{"formula": "baddeleyite-type hafnium oxide", "case": "interstitial iridium (Ir_i), N↑ − N↓ equivalent to 1 μB at q = +4 and 0 μB at q = +3", "xc": "r2SCAN meta-GGA", "remark": "an unsure charge correction; the host also self-traps holes; such barriers missed their lab check, and real ones can be far lower", "classical h⁺ capture barrier (CCD curve crossing, q_initial = +3) [eV]": 0.08, "non-radiative hole-capture barrier by Marcus theory, starting from charge state +3 [eV]": 0.08}